Calculated properties

Task: estimate the r2SCAN result for the (130) FeCaOSe surface [Cmc21] (O-terminated, with Fe beneath).
Answer: outer atoms move out from slab middle (O) -0.38 Å

Task: estimate the r2SCAN result for the (001) surface of AgCu2PSe4 [I-42m] (ending in half a plane of Cu over 2 Se).
Answer: outer atoms move out from slab middle (Cu) -1.16 Å

Task: estimate the r²SCAN+rVV10 result for the (001) ZnRb2I4 surface [P21/m] (Rb-terminated, with I beneath).
Answer: outer atoms move out from slab middle (Rb) -0.26 Å

Q: What does r2SCAN give for the (0001) CuRh4Sc3 surface [R-3m] (terminated by half a plane of Cu, with Rh beneath)?
A: The outer atoms move out from slab middle (Cu) is -0.23 Å.

Task: estimate the r2SCAN result for the (010) RuLaCa2O6 surface [Pc] (O-terminated, with O and CaO beneath).
Answer: outer atoms move out from slab middle (O) -0.40 Å

Task: estimate the r2SCAN result for the (001) SnMnSb surface [Fmmm] (terminated by half a plane of Sn, with Sb beneath).
Answer: outer atoms move out from slab middle (Sn) 0.11 Å

Task: estimate the r2SCAN result for the (110) Zn2CsHP2O8 surface [Cmce] (terminated by O (out of PO), with O, P (out of PO) and O beneath).
Answer: outer atoms move out from slab middle (O) -0.76 Å

Task: estimate the r2SCAN result for the (100) TcPuB4 surface [Pbam] (terminated by B (out of PuTcB2), with B, PuTcB (out of PuTcB2) and B beneath).
Answer: outer atoms move out from slab middle (B) -0.35 Å